First-principles data

a-InZnO (In:Zn = 5:1), H atom (neighbours In at 1.80 Å (which has 4 O), In at 2.04 Å (5 O); nearest O at 2.51 and 2.78 Å) at an O vacancy holding two H (charge 0; as two H on metals; the missing O was bonded to 2 In and 1 Zn; nearest metals Zn at 2.0 Å, In at 2.2 Å, In at 2.5 Å, Zn at 2.7 Å and In at 3.5 Å) by DFT (r2SCAN) (remark: such values missed their lab check, which had only other elements; a learned potential made the glass; includes a lasting rearrangement of the glass) => ²H NMR quadrupolar coupling parameter C_Q 0.074 MHz, quadrupolar asymmetry parameter ηQ 0.05